{"compound": "amorphous InGaZnO4 of low density (4.75 g/cm³)", "system": "O atom (neighbours Ga at 1.81 Å (which has 4 O), Zn at 1.89 Å (4 O), Zn at 1.93 Å (4 O)), defect-free, quenched sample 8", "method": "HSE06 ΔSCF on r²SCAN geometries", "remark": "not checked against measurements; a learned potential made the glass", "O 1s core-level shift (CLS) from the mean O binding energy in the pristine film [eV]": -0.50}